Simulation summary

formula; symmetry; case; functional; remark; result
AgCd2AlTe4; I-42m, no. 121; at a pressure of 1.5 GPa; HSE06; without LO-TO splitting; ω_max(Γ) 316 cm^-1
RbCeS2; R-3m; -; PBEsol; -; net spin moment 0.2 μB per atom